| Compound | System | Method | Remark | Relative energy of substitutional Th, referenced to the most stable Th state there [eV] | Energy of the Th_Ir–V_Ir pair relative to the most stable Th state there [eV] |
|---|---|---|---|---|---|
| Th diffusion along the coincidence interface of Ir(111) with Al-terminated α-Al2O3(0001) | near-coincidence 3:1 cell, rotated through 30°, Al2O3 layer under -1.1% and -1.1% in-plane strain | r2SCAN | this method missed its lab check; an idealized interface; the cell's two interfaces act on each other across the thin layer | 0.89 | 0.00 |